When the reaction O-H* + Ru(tmm)(CO)3 → O-Ru(CO)3(tmm·H)* (Ru(tmm)(CO)3 = tricarbonyl(trimethylenemethane)ruthenium) at a full inhibitor layer of CF3COOH (bound by CF3COOH + OH* → C2O2F3* + H2O; 3.4 per nm²) on amorphous SiO2 with 4.1 OH per nm² (1.45 nm² cell, gas at 10 Pa) is calculated with transition-state theory on r²SCAN+rVV10 (remark: not checked against measurements; a higher saddle may lie on the way; from a constrained structure, not a true saddle; one patch of a glass that a learned potential made; the product can fall back, so it assumes a further step that takes 1 s; the slab has a lower form; with estimated vibrations), the log10 of the site-normalised net rate (s⁻¹) at 150 °C, parallel reactions not considered is -25.8, the log10 of the site-normalised net rate (s⁻¹) at 250 °C, parallel reactions not considered is -23.6 and the log10 of the site-normalised net rate (s⁻¹) at 350 °C, parallel reactions not considered is -22.1.

When the reaction N-H* + MoO2Cl2 → N-MoO2Cl* + HCl at a full inhibitor layer of pinacolborane (bound by HBpin + H* → BC6H12O2* + H2; 1.7 per nm²), less one molecule per cell, on amorphous Si3N4 with 4.3 NH2 and 4.3 NH per nm² (1.16 nm² cell, gas at 10 Pa) is calculated with transition-state theory on optB88-vdW//r²SCAN+rVV10 (remark: not checked against measurements; its edge-sharing tetrahedra may be unusually reactive; one patch of a glass that a learned potential made; the slab has a lower form; with estimated vibrations), the log10 of the site-normalised net rate (s⁻¹) at 250 °C, parallel reactions not considered is 1.1, the log10 of the site-normalised net rate (s⁻¹) at 400 °C, parallel reactions not considered is 2.0 and the log10 of the site-normalised net rate (s⁻¹) at 550 °C, parallel reactions not considered is 1.6.

When the reaction [C2H5S]* + Hf(NMe2)4 → NMe2* + [C2H5S]Hf(NMe2)3 (Hf(NMe2)4 = tetrakis(dimethylamido)hafnium) at a full inhibitor layer of diethyl sulfide (bound by Et2S → C2H5S* + C2H5*; 2.7 per nm²) on clean W(110) (at a gas pressure of 10 Pa, in a 1.48 nm² simulation cell) is calculated with transition-state theory on rev-vdW-DF2//r²SCAN+rVV10 (remark: not checked against measurements; from a constrained structure, not a true saddle; the constraint may raise the top; with estimated vibrations), the log10 of the site-normalised net rate (s⁻¹) at 150 °C, parallel reactions not considered is -25.4, the log10 of the site-normalised net rate (s⁻¹) at 250 °C, parallel reactions not considered is -21.8 and the log10 of the site-normalised net rate (s⁻¹) at 350 °C, parallel reactions not considered is -19.4.

When the reaction [C6H5S]* + MoCl5 → Cl* + [C6H5S]MoCl4 at a full inhibitor layer of benzenethiol (bound by PhSH + OH* → C6H5S* + H2O; 2.7 per nm²) on amorphous Al2O3 with 7.2 OH per nm² (1.11 nm² cell, gas at 10 Pa) is calculated with transition-state theory on r²SCAN+rVV10 (remark: not checked against measurements; a higher saddle may lie on the way; a lower path may exist; from a constrained structure, not a true saddle; in the adsorbed product the ligand only bridges to the surface; one patch of a glass that a learned potential made; the slab has a lower form; the top may be a constrained point on the way into the layer; with estimated vibrations), the log10 of the site-normalised net rate (s⁻¹) at 250 °C, parallel reactions not considered is 4.0, the log10 of the site-normalised net rate (s⁻¹) at 400 °C, parallel reactions not considered is 3.4 and the log10 of the site-normalised net rate (s⁻¹) at 550 °C, parallel reactions not considered is 2.8.

When the reaction SiMe3(NMe2) → SiMe3* + NMe2* (SiMe3(NMe2) = (dimethylamino)trimethylsilane) on bare amorphous HfO2 (1.19 nm² cell, gas at 10 Pa) is calculated with transition-state theory on HSE06-D3(BJ)//r²SCAN+rVV10 (remark: r2SCAN+rVV10 missed its lab check on sticking probabilities; a lower path may exist; one patch of a glass that a learned potential made), the log10 of the site-normalised net rate (s⁻¹) at 150 °C, parallel reactions not considered is 1.8, the log10 of the site-normalised net rate (s⁻¹) at 250 °C, parallel reactions not considered is 3.5, the log10 of the site-normalised net rate (s⁻¹) at 350 °C, parallel reactions not considered is 4.0 and the log10 of the site-normalised net rate (s⁻¹) at 450 °C, parallel reactions not considered is 3.4.

When the reaction HfCpCl3 → Hf(C5H5)Cl2* + Cl* (HfCpCl3 = trichloro(cyclopentadienyl)hafnium) at a full inhibitor layer of bis(dimethylamino)dimethylsilane (bound by SiMe2(NMe2)2 → SiC6H17N2* + ½ H2; 1.9 per nm²), less one molecule per cell, on clean Ru(0001) (at a gas pressure of 10 Pa, in a 1.57 nm² simulation cell) is calculated with transition-state theory on rev-vdW-DF2//r²SCAN+rVV10 (remark: not checked against measurements; the product can fall back, so it assumes a further step that takes 1 s; with estimated vibrations), the log10 of the site-normalised net rate (s⁻¹) at 150 °C, parallel reactions not considered is 1.2, the log10 of the site-normalised net rate (s⁻¹) at 250 °C, parallel reactions not considered is 1.1 and the log10 of the site-normalised net rate (s⁻¹) at 350 °C, parallel reactions not considered is 0.9.